DFT results

DD-r2SCAN run on 4H-SiC (P63mc), Cu on Si's site, on the hexagonal site of Si, net spin 2 μB at charge -1 and 1 μB at charge -2 (remark: such values missed their lab check) finished: 0 K emission peak width (FWHM) for capture of a CBM electron by the -1 charge state = 0.34 eV, photoluminescence linewidth at 0 K for recombination of a valence-band hole with the defect in charge state -2 = 0.34 eV
r2SCAN meta-GGA run on diamond cubic Si (Fd-3m), Al on Si's site next to Au on Si's site, net spin 2 μB at charge 0 and 1 μB at charge -1 (remark: the spin is unsure; a lower electronic state was found; such values missed their lab check) finished: 0 K emission peak width (FWHM) for capture of a CBM electron by the 0 charge state = 0.06 eV, photoluminescence linewidth at 0 K for recombination of a valence-band hole with the defect in charge state -1 = 0.09 eV